DFT results

Crystal	Symmetry	Method	Result	measured
hexagonal MgHf4InC2	P-6m2, hexagonal	DFT (r2SCAN)	lattice constant a 3.296 Å; lattice constant c 15.23 Å; density 10.16 g/cm³; mean distance to the nearest neighbour 2.498 Å	-
γ-MoC	P-6m2	DFT (r2SCAN)	lattice constant a 2.915 Å; lattice constant c 2.821 Å; density 8.637 g/cm³; mean distance to the nearest neighbour 2.196 Å; mean distance from C to its 6 nearest neighbours 2.196 Å	a = 2.904, c = 2.815 Å (simple hexagonal), density 8.65 g/cm³ (γ, hexagonal)
orthorhombic GaBAsSb	Pmm2, orthorhombic	DFT (r2SCAN)	lattice constant a 3.810 Å; lattice constant b 3.848 Å; lattice constant c 5.597 Å; density 5.610 g/cm³; mean distance to the nearest neighbour 2.292 Å; shortest distance from Sb to its first shell of neighbours 2.310 Å	-
rhombohedral SrCaNBr	R-3m, rhombohedral	DFT (r2SCAN)	lattice constant a 3.813 Å; lattice constant c 42.65 Å; density 4.112 g/cm³; mean distance to the nearest neighbour 2.690 Å	-